First-principles data

rhombohedral YOCl | r²SCAN+rVV10 | density: 4.05 g/cm³ | energy above competing phases: -106 meV/atom | cohesive energy: 6.34 eV/atom
half-Heusler LaPtBi (F$\bar{4}$3m, cubic) | HSE06 hybrid DFT | calculated band gap: 0.0 eV
Cs$_{6}$Fe$_{4}$O$_{7}$Te$_{2}$ (P$\bar{3}$m1, trigonal) | r²SCAN+rVV10 | volume: 24 Å³/atom
SrGe$_{2}$O$_{5}$ (Cmce, orthorhombic) | HSE06 hybrid DFT | calculated band gap: 4.2 eV
Li$_{2}$Ni$_{7}$Si$_{3}$ (lithium nickel silicide) (I4/mmm, tetragonal) | DFT-LDA | net moment: 0.0 μB/atom
Sr$_{3}$CdBr$_{8}$ (strontium cadmium bromide) (R$\bar{3}$m, rhombohedral) | vdW-DF3-opt2 | energy of formation: -1.8 eV/atom
Ti5Mo2C3N4 (R3m) | r2SCAN meta-GGA | shear modulus: 214 GPa | Young's modulus: 522 GPa
Mn4Fe6C (Cmmm) | r2SCAN meta-GGA | net moment: 2.6 μB/atom
AgInAl$_{2}$Te$_{5}$ (silver indium aluminum telluride) (P1, triclinic) | HSE06 hybrid DFT | volume: 33 Å³/atom
Y$_{2}$Fe$_{5}$Ni$_{3}$B$_{2}$ (yttrium iron nickel boride) (P6mm, hexagonal) | r2SCAN meta-GGA | energy of formation: -0.3 eV/atom
TaNCl (Pmmn, orthorhombic), compare: mixture | LDA against the same mixture | energy in LDA above the mixture of its competing phases: 35 meV per atom
SrAc2S4 (I-42d) | r2SCAN meta-GGA | volume: 26 Å³/atom